DFT results

Formula & Symmetry & Case & lab value & Functional & Remark & Result \\
\hline
AlGa₂BiN₄ & Ama2 & - & - & r2SCAN-L & - & mean electron effective mass 0.50 electron masses \\
Cs2SrTe2 & Ibam & - & - & GGA-PBEsol & - & formation energy -1.22 eV per atom \\
Cu3Sb & Pm-3m & - & - & revTPSS & - & volume 14.1 Å³ per atom \\
cinnabar (HgS) & P3₂21 & at 1.5 GPa & HgS (P3121) at ambient pressure: band gap 2.0 eV (red form) & HSE06+D3 & - & calculated smallest direct gap 2.229 eV; hole mass (harmonic mean over directions) 0.998 m_e \\
Mg₂PbSnSe₂Te₂ & P3m1 & -3% biaxial strain in the (0001) plane, other dimensions held & - & HSE & - & calculated smallest direct gap 2.157 eV; median energy of the optical transitions 4.609 eV; energy relative to the unstrained cell 15.02 meV/atom; mean in-plane stress, positive in tension -2.657 GPa \\
Pd₂HfSe₆ & C2/m & - & - & r2SCAN+rVV10 & doubtful: the gap is so narrow that the bands may be crossed or inverted & calculated band gap 0.03 eV \\
CuNiCo & P3m1 & - & - & MACE-MPA-0 (machine-learned potential) & - & volume 11.3 Å³ per atom \\
Ir₂PtCoSi₄ & Pm & - & - & WC & - & density of states within about 0.2 eV of the Fermi level 0.254 states/eV per atom \\